First-principles data

dielectric-dependent r2SCAN hybrid on r2SCAN geometries predicts that interstitial As at the perfect 60° dislocation in Si (No. 227) (Burgers vector 1/2⟨110⟩, line along ⟨110⟩, glide plane (111), core structure: glide set, with a 5/7 ring and its core atoms paired along the line, one defect per 15.4 Å of line) (remark: the same calculation in r2SCAN missed its lab check) has a binding energy to the dislocation (positive if they attract, charge 0) of 2.96 eV. r²SCAN predicts that Li_i at the As core of the Lomer edge dislocation in GaAs (No. 216) (Burgers vector 1/2⟨110⟩, line along ⟨110⟩, glide plane (001), core structure: 5/7 ring, one defect per 16.0 Å of line) (remark: this method missed its lab check in Si; may be much too strong, as the cell's other dislocations add to the shear; includes the potential of a charged line, which depends on the cell; the crystal between the cell's cores is strongly sheared) has a binding energy to the dislocation (positive if they attract, Fermi level 0.24 eV above the valence band) of -0.01 eV and a binding energy to the dislocation (positive if they attract, Fermi level 0.37 eV above the valence band) of -0.01 eV. dielectric-dependent r2SCAN hybrid on r2SCAN geometries gives interstitial Na atom at a perfect basal ⟨a⟩ screw dislocation in GaN (No. 186) (Burgers vector 1/3⟨11-20⟩, line along ⟨11-20⟩, core structure: shuffle set, in the middle of a six-membered ring, one defect per 12.7 Å of line) (remark: the same calculation in r2SCAN missed its lab check in Si; the core shifts or is rebuilt, so it depends on the defects' spacing) a binding energy to the dislocation (positive if they attract, charge +1) of 0.74 eV. dielectric-dependent r2SCAN hybrid on r2SCAN geometries predicts that B_Al substitutional defect at a 90° Shockley partial with As core in AlAs (No. 216) (Burgers vector 1/6⟨112⟩, line along ⟨110⟩, glide plane (111), core structure: glide set, with the double-period reconstruction, one defect per 16.1 Å of line) (remark: the same calculation in r2SCAN missed its lab check in Si) has a binding energy to the dislocation (positive if they attract, charge 0) of 0.48 eV. r²SCAN gives Be_Si at the Si core of the Lomer edge dislocation in SiC (No. 216) (Burgers vector 1/2⟨110⟩, line along ⟨110⟩, glide plane (001), core structure: 5/7 ring, one defect per 12.3 Å of line) (remark: this method missed its lab check in Si; may be much too strong, as the cell's other dislocations add to the shear; the crystal between the cell's cores is strongly sheared) a binding energy to the dislocation (positive if they attract, Fermi level 0.34 eV above the valence band) of 1.88 eV and a binding energy to the dislocation (positive if they attract, Fermi level 1.66 eV above the valence band) of 0.82 eV. dielectric-dependent r2SCAN hybrid on r2SCAN geometries predicts that the indium vacancy in the indium core of the Lomer dislocation in InP (No. 216) (Burgers vector 1/2⟨110⟩, line along ⟨110⟩, glide plane (001), core structure: 5/7 ring, one defect per 16.7 Å of line) (remark: the same calculation in r2SCAN missed its lab check in Si; may be much too strong, as the cell's other dislocations add to the shear; includes the potential of a charged line, which depends on the cell; the crystal between the cell's cores is strongly sheared; a neighbour fills the vacancy at the core or in the bulk) has a binding energy to the dislocation (positive if they attract, charge +1) of 2.38 eV.